Formula, Theory, Remark, Nearest Ta neighbor distance at the minimum-energy binding site [Å], "Adsorption height at the most stable site, measured from the clean surface's topmost atom [Å]", QTAIM (Bader) charge at the minimum-energy site [e], Absolute Hirshfeld spin moment of the adatom at its most stable site [μ_B]
single adatom of Mo on Ta(110) with one quarter of its top-layer sites taken by Cu, r2SCAN+rVV10, the added element's arrangement is assumed, 2.41, 1.31, -0.41, 0.00